At the rev-vdW-DF2//r2SCAN+rVV10 level, dicobalt hexacarbonyl tert-butylacetylene adsorbed on a full inhibitor layer of aniline (bound by aniline → C6H6N* + ½ H2; 4.5 per nm²), less one molecule per cell, on clean TiN(100) (supercell area of 1.78 nm²) (remark: not checked against measurements) shows a molecular adsorption energy, E(surface + molecule) − E(surface) − E(molecule) of -0.72 eV.
According to transition-state theory on HSE06-D3(BJ)//r2SCAN+rVV10, the reaction O-H* + HfCp(OMe)3 → O-Hf(C5H5)(OMe)2* + MeOH (HfCp(OMe)3 = (cyclopentadienyl)trimethoxohafnium) at a full inhibitor layer of (dimethylamino)trimethylsilane (bound by SiMe3(NMe2) + H* → SiC3H9* + C2H7N; 2.5 per nm²), less one molecule per cell, on amorphous HfO2 with 6.7 OH per nm² (1.19 nm² cell, gas at 10 Pa) (remark: not checked against measurements; one patch of a glass that a learned potential made; with estimated vibrations) has an Arrhenius activation energy Ea with the adsorbed state as initial state, T = 250 °C of 0.83 eV, a log10 k_fwd (k_fwd in s⁻¹, adsorbed reactant) at 250 °C of 5.1 and a log10 of the reactive sticking probability at 250 °C of -2.8.
At the r2SCAN+rVV10 level, the reaction O-H* + CoCp(CO)2 → O-Co(CO)2* + CpH (CoCp(CO)2 = dicarbonyl(cyclopentadienyl)cobalt) at a full inhibitor layer of (dimethylamino)trimethylsilane (bound by SiMe3(NMe2) + H* → SiC3H9* + C2H7N; 2.8 per nm²), less one molecule per cell, on OH-terminated amorphous SiO2 (4.1 OH nm⁻²) (supercell area of 1.45 nm²) (remark: one patch of a glass that a learned potential made; the slab has a lower form) shows a TS bond length of the reacting H–C pair of 1.33 Å, a TS bond length of the reacting Co–O pair of 2.12 Å, a TS bond length of the reacting O–H pair of 1.30 Å, a reacting Co-C distance at the transition state, shortest of 5 of 1.99 Å and a d(Co–C)_TS, longest of 5 reacting pairs of 2.63 Å.
At the transition-state theory on r2SCAN+rVV10 level, tris(acetylacetonato)ruthenium adsorbed on a full inhibitor layer of acetic acid (bound by AcOH → C2H3O2* + ½ H2; 7.6 per nm²), less one molecule per cell, on bare Ru(0001) (1.57 nm² cell, gas at 10 Pa) (remark: not checked against measurements; with estimated vibrations) shows a common logarithm of the fraction of sites occupied by the intact molecule at equilibrium at 250 °C, disregarding reactions of -5.8.